Simulation summary

Calculations on the reaction Ge2H6(g) → GeH3* + GeH3* (dissociative adsorption) at two neighbouring rebonded atoms at a step's foot (bare Si and bare Si) on otherwise H-passivated Si(001)-2×1 surface with rebonded SB steps (4.73 nm² slab cell) with transition-state theory on RPBE//r2SCAN+rVV10 (remark: r2SCAN+rVV10 missed its lab check on barriers) yield a log₁₀ of the rate of crossing the barrier from the gas, per free site, in s⁻¹, at p = 1 Torr and T = 400 °C of -3.3, a log₁₀ of the rate of crossing the barrier from the gas, per free site, in s⁻¹, at p = 1 Torr and T = 600 °C of -2.1, a log₁₀ of the rate of crossing the barrier from the gas, per free site, in s⁻¹, at p = 1 Torr and T = 800 °C of -1.3 and a log₁₀ of the rate of crossing the barrier from the gas, per free site, in s⁻¹, at p = 1 Torr and T = 1000 °C of -0.8.

Calculations on the etch step (*O)2Si(OH)2 + COF2(g) → (*O)2SiF(OH) + COF(OH)(g) (COF2 replacing OH) on SiO2(0001) (α-quartz) with a surface hydroxyl density of 9.7 nm⁻² in the form of geminal silanols (lateral cell area of 1.44 nm²) with transition-state theory on HSE06-D3(BJ)//r2SCAN+rVV10 (remark: r2SCAN+rVV10 missed its lab check on barriers) yield a log10 of the rate per vacant site in s⁻¹ for barrier crossing from the gas phase, 1 Torr and 25 °C of -15.6, a log10 of the rate per vacant site in s⁻¹ for barrier crossing from the gas phase, 1 Torr and 250 °C of -8.9, a log10 of the rate per vacant site in s⁻¹ for barrier crossing from the gas phase, 1 Torr and 600 °C of -5.2, a log10 of the kinetic constant in s⁻¹ for the adsorbed molecule passing over the barrier at 25 °C of -8.4 and a log10 of the kinetic constant in s⁻¹ for the adsorbed molecule passing over the barrier at 250 °C of -0.4.

With transition-state theory on HSE06-D3(BJ)//r2SCAN+rVV10, we obtain for the reaction O-H* + MoO2Cl2 → O-MoO2Cl* + HCl (first ligand exchange) on Si0.5Ge0.5(100), with OH on each dimer's Si and H on its Ge, on alternate sides of the row (1.22 nm² cell) (remark: r2SCAN+rVV10 missed its lab check on barriers; one random arrangement of the alloy) a log₁₀ of the rate of crossing the barrier from the gas, per free site, in s⁻¹, at p = 1 Torr and T = 200 °C of 4.3, a log₁₀ of the rate of crossing the barrier from the gas, per free site, in s⁻¹, at p = 1 Torr and T = 300 °C of 3.6, a log₁₀ of the rate of crossing the barrier from the gas, per free site, in s⁻¹, at p = 1 Torr and T = 400 °C of 3.1, a log10[k(100 °C)/s⁻¹], starting from the adsorbed state of 5.3, a log10[k(200 °C)/s⁻¹], starting from the adsorbed state of 6.8 and a log10[k(300 °C)/s⁻¹], starting from the adsorbed state of 7.9.

Calculations on the reaction SiH2Cl2(g) + H* → SiH2Cl* + HCl(g) (exchange with a surface group; the two bonds swap partners) at a surface C atom on H-covered 4H-SiC(000-1) (0.98 nm² cell) with transition-state theory on RPBE//r2SCAN+rVV10 (remark: not checked against measurements) yield a base-10 logarithm of the forward reaction rate (s⁻¹ per vacant site) for the gaseous reactant at 1 Torr and 1100 °C of -10.0, a base-10 logarithm of the forward reaction rate (s⁻¹ per vacant site) for the gaseous reactant at 1 Torr and 1350 °C of -8.1 and a base-10 logarithm of the forward reaction rate (s⁻¹ per vacant site) for the gaseous reactant at 1 Torr and 1600 °C of -6.6.